DFT results

PBEsol, from the optical spectrum run on SnIn22ZnO32 (space group P-42m), wavelength: 555, thickness: 200 finished: ħω_p (Drude) = 2.43 eV
DFT (r2SCAN) run on PtMg2 (space group P6_222) finished: net spin moment = 0.0 μ_B/atom
HSE06, on the structure from r2SCAN+U, of the electrons alone, at long wavelengths run on MgNiO2 (space group P4/mmm) finished: optical index n = 2.020, birefringence δ = 0.006
r2SCAN+U run on MgCuF4 (space group Cmmm) finished: ρ = 4.01 g/cm3, ΔE vs. competing phases = 37 meV atom⁻¹
r2SCAN+DMFT at 600 K with no U on the anions, paramagnetic, at long wavelengths run on VSbO4 (space group I41md), double counting: following, bands: r2scan, kelvin: 600, wavelength: 633 finished: long-wavelength refractive index from DMFT = 2.45
r2SCAN+U run on Cu2FeAlO4 (space group Pmn21) (remark: the magnetic order is undecided) finished: highest magnetic moment on any atom = 3.76 Bohr magnetons, magnetization = 0.63 T, energy of the lowest non-ferromagnetic order relative to the ferromagnetic state = 1 meV per magnetic atom
r2SCAN+U run on VTaLaSrO6 (space group Pc) finished: formation energy = -3.3 eV per atom
strained cells' stresses (r2SCAN+rVV10) run on BiMg3Sb5 (space group I2_12_12_1) finished: P-wave modulus (AMSET input) = 51 GPa